DFT-HSE06 run on C24H20N2O10 (P1, triclinic) finished: calculated energy gap = 3.26 eV
DFT-HSE06 run on Cu2Te4W (P-42m, tetragonal) finished: calculated energy gap = 0.83 eV
DFT-HSE06 run on B5IMg8N10 (Imma, orthorhombic) finished: calculated energy gap = 3.93 eV
DFT-r2SCAN run on F6LiNa2Ru (P2_1/c, monoclinic) finished: calculated energy gap = 0.87 eV
r2SCAN+rVV10 run on CaCuCl3 (C2/c) finished: calculated energy gap = 2.57 eV
DFT-HSE06 run on CaF8Tl2 (C2/m, monoclinic) finished: calculated energy gap = 4.85 eV
GW (G0W0@r2SCAN) run on BiGaSe3 (Ama2, orthorhombic) finished: calculated energy gap = 2.18 eV
DFT-r2SCAN run on Mg5Ni2Y4 (P2/m, monoclinic) finished: calculated energy gap = 0.00 eV
DFT-HSE06 run on Br4INa5 (I4/mmm, tetragonal) finished: calculated energy gap = 4.96 eV
DFT-r2SCAN run on LaCuAgSi2 (I-4m2) finished: calculated energy gap = 0.00 eV
DFT-HSE06 run on Cl8OTa2 (C2/m, monoclinic) finished: calculated energy gap = 4.09 eV
DFT-HSE06 run on Mn2Na3NpS6 (C2/m, monoclinic) finished: calculated energy gap = 0.00 eV
DFT-r2SCAN run on MgSn9Y2 (P4/mmm, tetragonal) finished: calculated energy gap = 0.00 eV
DFT-HSE06 run on F8K3Li2Zn (C2/m, monoclinic) finished: calculated energy gap = 2.56 eV
DFT-HSE06 run on Cd2O6Rb3Sb (C2/m, monoclinic) finished: calculated energy gap = 3.24 eV
DFT-HSE06 run on BaN3W (P1, triclinic) finished: calculated energy gap = 2.13 eV